Calculated properties

Compound & System & Functional & Remark & Result \\
\hline
interface model of monoclinic HfO$_2$(001) on a-SiO$_2$ & Hf atom (bonded to 6 O at 2.04 to 2.17 Å; 2.1 Å from the defect's centre; 1.6 Å into the monoclinic HfO2 from the interface) at an O vacancy (charge +2; 3.4 Å into the monoclinic HfO2 from the interface) in a stack & PBEsol ΔSCF on HSE06 geometries & atoms' shifts narrowly missed their lab check; one small model of the interface; atoms move off their sites; the defect has rebonded away from its first site; the frozen core made Hf's shifts 21% too large in test molecules & Hf 4f core-level shift (CLS) referenced to the mean binding energy within the m-HfO$_2$ in the absence of the defect 0.93 eV; initial-state contribution to the Hf 4f core-level shift relative to the average line inside defect-free monoclinic HfO$_2$ 0.85 eV; core-hole screening contribution to the Hf 4f binding energy shift, referenced to the average over interior sites of defect-free m-HfO$_2$ 0.08 eV \\
monoclinic hafnium oxide & pair made of Cu at an interstitial site and a La substitutional on Hf, charge +2, atom: Hf with 7 O at 2.04 to 2.21 Å and 1 Cu at 2.58 Å, 2.6 Å from the defect & PBEsol ΔSCF on r²SCAN geometries & such values missed their lab check, which had only other elements; the frozen core may make Hf's shifts 10 to 20% too large & Hf 4f BE shift vs. pristine crystal 0.42 eV \\